Computed values

Compound, Symmetry, Functional, Result, observed
hexagonal GaTe, P6_3/mmc, r2SCAN meta-GGA, ε_∞ 8.32, GaTe (C2/m): electronic permittivity = 6.2
Mg2SeS, P-4m2, HSE06 hybrid DFT, ε_∞ 4.01; lowest zone-center optical phonon frequency 108 cm⁻¹; highest Γ-point phonon frequency including LO–TO splitting 394 cm⁻¹, -
BiCuTe2, Pnma, r2SCAN meta-GGA, ε_∞ 19.53, -
Y3CoO6, Cmc2_1, "HSE06, on the structure from r2SCAN", ε_∞ 4.08, -
InSiSe3, R-3, r2SCAN meta-GGA, ε_∞ 7.64, -
Zn2SnSe4, I-42m, r2SCAN meta-GGA, ε_∞ 6.97; lowest zone-center optical phonon frequency 73 cm⁻¹; highest Γ-point phonon frequency including LO–TO splitting 248 cm⁻¹; mean polar phonon frequency 155 cm⁻¹, -
SnWO4, P213, r2SCAN meta-GGA, ε_∞ 4.01; frequency of the lowest-lying optical mode 49 cm⁻¹; highest Γ-point phonon frequency including LO–TO splitting 973 cm⁻¹, -
Ba8V7O22, R-3m, "PBEsol+U, on the structure from r2SCAN+U", ε_∞ 7.26, -